Relaxed structures from a DFT study of C on S's site in MoS2 (P63/mmc); 2H polytype, at the measured lattice

They can include metastable forms, forms that only their symmetry keeps from distorting, and reference structures, such as a clean host or a free molecule. Many lattices were held, and may come from another functional. Learned potentials proposed many of the starting structures, and made any amorphous part.

A supercell with the defect (1 C, 24 Mo and 47 S atoms, charge -1, net moment 1 μB), relaxed in r2SCAN:
72
Lattice="0 10.9777 0 9.507 -5.4889 0 -3.169 0 -12.324" pbc="T T T"
S 3.168 -1.838 -10.806
S 6.336 -1.837 -10.806
S -1.588 0.906 -10.808
S 1.584 0.908 -10.807
S 4.752 0.908 -10.807
S 0 3.653 -10.807
S 3.173 3.654 -10.808
S 6.332 3.655 -10.808
S -1.587 6.396 -10.807
S 1.585 6.395 -10.807
S 4.752 6.391 -10.808
S -0.003 9.141 -10.807
Mo 6.335 -3.668 -9.254
Mo 1.583 -0.922 -9.253
Mo 4.751 -0.922 -9.252
Mo -0.002 1.822 -9.254
Mo 3.167 1.823 -9.253
Mo 6.335 1.823 -9.254
Mo -1.586 4.566 -9.252
Mo 1.584 4.566 -9.253
Mo -0.002 7.31 -9.254
Mo 3.168 7.31 -9.253
Mo -1.588 10.055 -9.253
Mo 4.751 4.567 -9.248
S 3.168 -1.838 -7.698
S 6.336 -1.838 -7.698
S -1.586 0.909 -7.7
S 1.583 0.907 -7.699
S 4.752 0.908 -7.698
S 6.336 3.65 -7.697
S -0.001 3.651 -7.699
S 3.166 3.651 -7.696
S -1.586 6.396 -7.699
S 1.584 6.396 -7.699
S 4.752 6.397 -7.696
S 0 9.139 -7.7
S 7.925 4.577 -4.758
S 6.329 -3.655 -4.628
S 1.595 -0.902 -4.628
S 4.756 -0.91 -4.611
S 7.925 -0.923 -4.616
S 0.015 1.834 -4.628
S 3.18 1.837 -4.615
S 6.343 1.823 -4.627
S 1.588 4.579 -4.611
S 4.748 4.586 -4.628
S 0 7.312 -4.627
S 3.164 7.326 -4.615
Mo 7.926 -4.63 -3.11
Mo 3.168 -1.822 -3.064
Mo 6.341 -1.833 -3.066
Mo 1.592 0.92 -3.067
Mo 4.763 0.922 -3.062
Mo 7.926 0.914 -3.071
Mo 0.004 3.656 -3.066
Mo 3.177 3.667 -3.064
Mo 6.392 3.693 -3.107
Mo 1.582 6.411 -3.062
Mo 4.753 6.41 -3.067
Mo -0.047 9.182 -3.107
C 7.926 4.578 -2.088
S 6.364 -3.695 -1.525
S 1.544 -0.913 -1.523
S 4.758 -0.913 -1.508
S 7.925 -0.918 -1.515
S -0.02 1.794 -1.524
S 3.177 1.836 -1.512
S 6.365 1.871 -1.524
S 1.586 4.576 -1.508
S 4.8 4.577 -1.523
S 3.166 7.325 -1.512
S -0.021 7.36 -1.524

A supercell with the defect (1 C, 24 Mo and 47 S atoms, charge -1, net moment 1 μB), relaxed in HSE06:
72
Lattice="0 10.9777 0 9.507 -5.4889 0 -3.169 0 -12.324" pbc="T T T"
S 3.168 -1.839 -10.791
S 6.336 -1.838 -10.791
S -1.588 0.905 -10.792
S 1.583 0.907 -10.792
S 4.752 0.907 -10.792
S -0.001 3.651 -10.791
S 3.171 3.653 -10.792
S 6.332 3.653 -10.792
S -1.587 6.395 -10.791
S 1.584 6.394 -10.792
S 4.751 6.39 -10.793
S -0.003 9.14 -10.791
Mo 6.334 -3.669 -9.254
Mo 1.582 -0.923 -9.254
Mo 4.751 -0.923 -9.253
Mo -0.003 1.821 -9.255
Mo 3.167 1.822 -9.254
Mo 6.335 1.822 -9.254
Mo -1.587 4.565 -9.253
Mo 1.583 4.565 -9.254
Mo -0.002 7.309 -9.254
Mo 3.168 7.309 -9.254
Mo -1.588 10.054 -9.253
Mo 4.751 4.566 -9.249
S 3.167 -1.839 -7.715
S 6.336 -1.839 -7.715
S -1.587 0.907 -7.717
S 1.583 0.906 -7.716
S 4.752 0.907 -7.715
S -0.001 3.65 -7.716
S 3.166 3.65 -7.713
S 6.336 3.649 -7.714
S -1.586 6.395 -7.716
S 1.583 6.395 -7.716
S 4.751 6.396 -7.714
S -0.001 9.138 -7.717
S 7.926 4.578 -4.737
S 6.329 -3.654 -4.611
S 1.595 -0.901 -4.611
S 4.756 -0.909 -4.595
S 7.926 -0.921 -4.599
S 0.015 1.835 -4.611
S 3.18 1.838 -4.598
S 6.344 1.824 -4.61
S 1.589 4.58 -4.594
S 4.749 4.588 -4.611
S 0 7.313 -4.61
S 3.165 7.327 -4.598
Mo 7.927 -4.629 -3.11
Mo 3.168 -1.822 -3.064
Mo 6.342 -1.832 -3.066
Mo 1.592 0.921 -3.066
Mo 4.763 0.923 -3.062
Mo 7.926 0.915 -3.07
Mo 0.004 3.657 -3.066
Mo 3.178 3.667 -3.063
Mo 6.393 3.694 -3.107
Mo 1.583 6.412 -3.062
Mo 4.753 6.41 -3.067
Mo -0.047 9.183 -3.107
C 7.926 4.579 -2.097
S 6.364 -3.693 -1.54
S 1.545 -0.911 -1.538
S 4.758 -0.911 -1.525
S 7.926 -0.916 -1.531
S -0.019 1.796 -1.54
S 3.177 1.837 -1.528
S 6.365 1.871 -1.539
S 1.586 4.578 -1.525
S 4.8 4.578 -1.539
S 3.167 7.326 -1.528
S -0.02 7.36 -1.539

A supercell with the defect (1 C, 24 Mo and 47 S atoms, charge -1, net moment 1 μB), relaxed in PBEsol:
72
Lattice="0 10.9777 0 9.507 -5.4889 0 -3.169 0 -12.324" pbc="T T T"
S 3.167 -1.842 -10.805
S 6.335 -1.842 -10.805
S -1.59 0.901 -10.807
S 1.583 0.903 -10.806
S 4.751 0.905 -10.806
S -0.001 3.648 -10.806
S 3.171 3.649 -10.804
S 6.332 3.65 -10.804
S -1.588 6.392 -10.805
S 1.585 6.39 -10.806
S 4.751 6.387 -10.804
S -0.004 9.137 -10.805
Mo 6.334 -3.672 -9.255
Mo 1.581 -0.927 -9.255
Mo 4.75 -0.926 -9.254
Mo -0.004 1.816 -9.256
Mo 3.166 1.818 -9.254
Mo 6.334 1.818 -9.254
Mo -1.588 4.561 -9.254
Mo 1.583 4.561 -9.254
Mo -0.003 7.305 -9.256
Mo 3.167 7.305 -9.254
Mo -1.589 10.05 -9.252
Mo 4.75 4.562 -9.248
S 3.167 -1.842 -7.703
S 6.335 -1.842 -7.703
S -1.587 0.904 -7.703
S 1.581 0.902 -7.703
S 4.751 0.902 -7.702
S -0.002 3.645 -7.704
S 3.165 3.646 -7.7
S 6.336 3.645 -7.699
S -1.587 6.391 -7.703
S 1.582 6.391 -7.703
S 4.751 6.393 -7.7
S -0.001 9.135 -7.703
S 7.926 4.582 -4.759
S 6.331 -3.651 -4.622
S 1.595 -0.898 -4.621
S 4.756 -0.904 -4.608
S 7.926 -0.918 -4.612
S 0.016 1.838 -4.622
S 3.18 1.842 -4.61
S 6.344 1.829 -4.621
S 1.589 4.584 -4.607
S 4.75 4.591 -4.621
S 0.001 7.318 -4.62
S 3.165 7.331 -4.61
Mo 7.928 -4.628 -3.108
Mo 3.17 -1.816 -3.063
Mo 6.341 -1.827 -3.066
Mo 1.595 0.926 -3.064
Mo 4.764 0.926 -3.061
Mo 7.927 0.917 -3.069
Mo 0.006 3.662 -3.066
Mo 3.177 3.672 -3.062
Mo 6.396 3.699 -3.104
Mo 1.584 6.415 -3.061
Mo 4.752 6.415 -3.065
Mo -0.048 9.188 -3.103
C 7.926 4.583 -2.101
S 6.364 -3.687 -1.528
S 1.549 -0.909 -1.526
S 4.76 -0.908 -1.51
S 7.926 -0.914 -1.518
S -0.018 1.802 -1.528
S 3.179 1.841 -1.514
S 6.364 1.873 -1.527
S 1.586 4.58 -1.51
S 4.798 4.581 -1.526
S 3.166 7.331 -1.514
S -0.019 7.361 -1.527

A supercell with the defect (1 C, 24 Mo and 47 S atoms, charge -1, net moment 1 μB), relaxed in RPBE:
72
Lattice="0 10.9777 0 9.507 -5.4889 0 -3.169 0 -12.324" pbc="T T T"
S 3.168 -1.841 -10.821
S 6.336 -1.84 -10.82
S -1.588 0.903 -10.823
S 1.584 0.905 -10.821
S 4.752 0.905 -10.822
S -0.001 3.649 -10.821
S 3.173 3.651 -10.824
S 6.331 3.652 -10.824
S -1.587 6.393 -10.821
S 1.585 6.392 -10.822
S 4.752 6.387 -10.825
S -0.003 9.138 -10.821
Mo 6.334 -3.672 -9.256
Mo 1.582 -0.926 -9.255
Mo 4.751 -0.925 -9.254
Mo -0.003 1.818 -9.256
Mo 3.167 1.82 -9.255
Mo 6.335 1.819 -9.256
Mo -1.587 4.562 -9.254
Mo 1.584 4.562 -9.255
Mo 4.751 4.563 -9.251
Mo -0.002 7.306 -9.255
Mo 3.168 7.306 -9.255
Mo -1.589 10.051 -9.255
S 3.168 -1.841 -7.687
S 6.336 -1.842 -7.687
S -1.587 0.905 -7.689
S 1.583 0.904 -7.687
S 4.752 0.905 -7.686
S -0.001 3.647 -7.687
S 3.167 3.648 -7.685
S 6.336 3.647 -7.686
S -1.586 6.393 -7.687
S 1.584 6.392 -7.688
S 4.752 6.394 -7.685
S -0.001 9.136 -7.688
S 7.926 4.58 -4.768
S 6.33 -3.652 -4.638
S 1.595 -0.899 -4.638
S 4.755 -0.906 -4.623
S 7.925 -0.92 -4.628
S 0.015 1.837 -4.639
S 3.18 1.841 -4.626
S 6.344 1.827 -4.638
S 1.589 4.583 -4.623
S 4.749 4.59 -4.638
S 0 7.316 -4.637
S 3.164 7.33 -4.626
Mo 7.927 -4.627 -3.106
Mo 3.168 -1.818 -3.062
Mo 6.34 -1.829 -3.065
Mo 1.593 0.924 -3.065
Mo 4.764 0.925 -3.061
Mo 7.926 0.916 -3.069
Mo 0.005 3.659 -3.065
Mo 3.177 3.671 -3.062
Mo 6.393 3.697 -3.102
Mo 1.582 6.414 -3.061
Mo 4.752 6.414 -3.065
Mo -0.047 9.186 -3.102
C 7.926 4.582 -2.078
S 6.363 -3.69 -1.511
S 1.546 -0.909 -1.508
S 4.758 -0.91 -1.494
S 7.925 -0.915 -1.502
S -0.019 1.799 -1.51
S 3.178 1.84 -1.498
S 6.364 1.873 -1.509
S 1.586 4.579 -1.494
S 4.799 4.58 -1.509
S 3.166 7.329 -1.498
S -0.021 7.361 -1.509
